[DFT (PBEsol)] Al6Sb5P (Cm) (remark: doubtful: it includes the strain energy of another functional's geometry): ΔH_mix relative to AlP (F-43m) and AlSb (F-43m) = 23.39 meV atom⁻¹
[hybrid DFT (HSE06)] titanium orthosilicate (P321): calculated largest E_g near the Fermi energy = 5.359 eV, calculated energy gap between occupied and unoccupied states = 5.359 eV
[DFT (PBE)] MoP (P-6m2), (11-20) surface, 8.1 Å film: E_surf = 2.41 J/m^2
[DFT (r2SCAN)] cadmium indium selenide (P-42m), substitutional Cl on the Se site, 1 in 16: lattice constant a = 5.890 Å, cell length c = 6.012 Å, mean dopant–neighbour distance over the 3 closest atoms = 2.719 Å, lattice volume change on a per-atom basis = 1.591 %
[SevenNet-0 (machine-learned potential)] HfNiSi2 (Pmn21), (100) surface, 7.7 Å film: E_surf = 1.18 J/m^2
[DFT (r2SCAN)] Cu3AsSe4 (Fmm2): density of states within about 0.4 eV of the Fermi energy = 0.333 states/eV per atom
[DFT (PBE)] Au3In2Bi(010) (C2/m), 8.1 Å film: density of states within about 0.2 eV of the Fermi energy = 0.384 states/eV per atom
[PW91] MgZn2S2Se (P3m1), (11-20) surface, 5.9 Å film (remark: doubtful: it includes the strain energy of another functional's geometry): E_surf = 0.50 J/m^2
[DFT (r2SCAN)] HZO (P-4m2): V/N = 11.1 Å³ per atom
[DFT-LDA] SnGe(0001) (R-3m), 21.5 Å film, hydrogen-capped (remark: doubtful: it includes the strain energy of another functional's geometry): surface formation energy with respect to the bulk and H2 molecules = 0.316 J/m^2
[DFT (PBEsol)] TiTaV2O8 (P2/m): heat of formation = -2.72 eV per atom
[DFT (PBE)] aluminum nitride (Fm-3m): longitudinal wave velocity of the polycrystalline aggregate = 11.55 km/s, polycrystalline transverse sound velocity = 7.373 km/s, Debye temperature from elastic wave velocities = 1187 K; vs lab value: AlN (P63mc): transverse speed of sound = 6.28 km/s (ceramic); AlN (wurtzite, P63mc): longitudinal speed of sound = 10127 m/s, or 10.127 km/s, Debye temperature = 962 K (for T < 300 K)
[r2SCAN+D3(BJ)] Cd2I3Cl (R-3m), sheet, 1 layer: cleavage energy E_cl = 0.17 J/m^2
[DFT (PBEsol)] cubic cesium hexafluoroaluminate: calculated band-gap energy = 6.49 eV
[DFT-LDA] YAl2N3 (P-3m1), neutral Y vacancy, 24-atom cell (remark: doubtful: the moment doesn't fit the electron count, so bands are partly filled on this k-mesh): total spin moment m_s of the cell = 2 μB, maximum local spin moment = 0.169 μB
[hybrid DFT (HSE06)] CdCl2-type cobalt chloride, sheet, 1 layer: maximum local spin moment = 2.690 μB
[DFT (PBEsol)] lithium beryllium silicate (C2221), substitutional F on the O site (site 1 of 2), 12.5% F: lattice constant a = 7.000 Å, cell length b = 7.169 Å, cell length c = 6.135 Å, mean dopant–neighbour distance over the 2 closest atoms = 1.688 Å, lattice volume change on a per-atom basis = 5.632 %
[hybrid DFT (HSE06)] Ge2SeTe(010) (Cm), 10.1 Å film: ionization potential (IP) = 5.17 eV
[DFT (PBE)] wurtzite cadmium sulfide(11-20) (P63mc), 8.4 Å film: ionization potential (IP) = 6.12 eV; vs lab value: CdS (P63mc): ionisation energy = 7.21 eV
[r2SCAN+D3(BJ)-ATM] LiGeSi (R3m), (11-20) surface, 9.7 Å film (remark: doubtful: it includes the strain energy of another functional's geometry): E_surf = 1.12 J/m^2
[HSE06@PBE] CaPbTe2, (11-20) film, about 9 Å thick ({110} on the underlying cubic axes): EA = 2.97 eV
[DFT (PBEsol)] CsPbBrCl2 (P4/mmm): polycrystalline transverse sound velocity = 1.482 km/s, Debye temperature from elastic wave velocities = 148.2 K
[DFT (PBE)] W2MoSi6 (Fmmm), (110) surface, 3.9 Å film (remark: doubtful: it includes the strain energy of another functional's geometry): E_surf = 2.60 J/m^2
[PBE+D3(BJ)] GaAlAs2 (Pmc21): calculated largest E_g near the Fermi energy = 0.804 eV, calculated energy gap between occupied and unoccupied states = 0.804 eV